With GGA-PBEsol, we obtain for Ta2VFe [No. 123] a ΔE_f of -0.14 eV per atom.
With HSE06+BSE, we obtain for the (100) surface of Al2PAs [Pca21] (3.4 Å film) an E_b^exc of the direct-exciton ground state of 1.062 eV and a lowest dipole-allowed exciton energy of 2.135 eV.
Calculations on a neutral O interstitial in K2Ag2TiS4 [C222] (36-atom cell, from the pure elements) with optPBE-vdW (remark: doubtful: it includes the strain energy of another functional's geometry) yield a ΔE_f of -0.93 eV.
With r²SCAN, we obtain for V3Mo3Sb2(10-10) [No. 155] (8.1 Å film) an average DOS within approximately ±0.2 eV of the Fermi level of 0.781 states/eV per atom.
With r²SCAN, we obtain for a neutral Nb-on-Co antisite (NbCo) (site 2 of 2) in TiTaNb2Co8 [No. 115] (24-atom cell) (remark: doubtful) an average outward breathing displacement of the defect's nearest neighbours of 0.071 Å and a maximum host-atom displacement of 0.093 Å.
With GGA-PBEsol, we obtain for Pb incorporated on the Mo sublattice (PbMo) in TiMo2AlC2 MAX phase (1 in 16) an average DOS within approximately ±0.4 eV of the Fermi level of 0.462 states/eV per atom.
Calculations on Sc2FeAl4Ge2(101) [No. 139] (7.8 Å film) with r²SCAN yield an average nearest-neighbor distance of 2.532 Å, a slab thickness between the outermost nuclei of 7.119 Å and a minimum distance between any two atoms of 2.367 Å.
With r²SCAN, we obtain for the (11-20) surface of Zr4Sn2CN [P-3m1] (6.6 Å film) a workfunction of 3.48 eV.
With v2-sregTM, we obtain for a neutral missing In atom (VIn) (site 2 of 2) in KYIn2Cl6 [No. 146] (30-atom cell) (remark: doubtful: the moment doesn't fit the electron count, so bands are partly filled on this k-mesh) a largest local magnetic moment (spin contribution) of 0.426 Bohr magnetons.
With HSE06, we obtain for Pb4S2SeTe [R-3m] a calculated bandgap of 0.90 eV.
With r²SCAN, we obtain for MgLaY(100) [No. 107] (5.6 Å film) an average DOS within approximately ±0.2 eV of the Fermi level of 1.267 states/eV per atom.
Calculations on ScVB4 [No. 191] with LDA yield an average DOS within approximately ±0.2 eV of the Fermi level of 0.206 states/eV per atom.
Calculations on TiFe2In(110) [No. 123] (8.5 Å film) with CHGNet 0.3.0 (machine-learned potential) yield a surface energy of 0.93 J m⁻².
Calculations on HfNi4P2 [No. 136] with r²SCAN+rVV10 yield an average DOS within approximately ±0.4 eV of the Fermi level of 0.640 states/eV per atom.
With r²SCAN+SOC, we obtain for HgZn2S2Te(100) [No. 44] (8.0 Å film) a CBM depth below vacuum of 3.84 eV.
Calculations on Ta incorporated on the Mo sublattice (TaMo) in Ca2ScMoO6 [No. 12] (1 in 4) with GGA-PBEsol yield a substitution energy of -3.58 eV.
With r²SCAN, we obtain for the (100) surface of HgZn2SSe2 [I-4m2] (6.0 Å film) a surface energy of 0.38 J m⁻².
Calculations on a 2D sheet of GaSF [No. 58] (2 layers) with HISS yield a calculated bandgap of 5.51 eV.
With r²SCAN, we obtain for the (110) surface of Cd2SeTe [I-42d] (6.7 Å film) a calculated bandgap of 1.83 eV.
Calculations on BaIn3Bi(100) [No. 107] (9.8 Å film) with HSE06 (remark: doubtful: it includes the strain energy of another functional's geometry) yield a surface energy of 0.33 J m⁻².
With PET-OMat-S (machine-learned potential), we obtain for a neutral missing Te atom (VTe) (next to 2 Hg and 2 Zn) in Hg3Zn3Se4Te2 [No. 8] (36-atom cell, from the pure elements) a ΔE_f of 1.26 eV.
With GGA-PBEsol, we obtain for BaCu2Al(010) [No. 59] (3.5 Å film) a calculated bandgap of 0.00 eV.
Calculations on rock-salt InTe with rMS-RPBEl (remark: doubtful) yield an average DOS within approximately ±0.4 eV of the Fermi level of 0.497 states/eV per atom.
With MACE-MPA-0 (machine-learned potential), we obtain for Br incorporated on the S sublattice (BrS) (site 8 of 10) in Hf2ZrTi2S10 [No. 156] (1 in 30) (remark: doubtful: it includes the strain energy of another functional's geometry) a substitution energy of 0.00 eV.